First-principles data

Q: What does HSE06 give for P on S's site in free-standing monolayer WSSe (Janus 2H)?
A: The most stable charge state for E_F at midgap is -1 e, the most positive stable charge state is 0.00 e and the q_min (stable charge states) is -1 e.

Q: What does dielectric-dependent range-separated hybrid r2SCAN give for C substituting for Te in free-standing monolayer 2H-MoTe2 (remark: a charge is only barely stable)?
A: The most stable charge state for E_F at midgap is 0.00 e, the most positive stable charge state is 1 e and the q_min (stable charge states) is -1 e.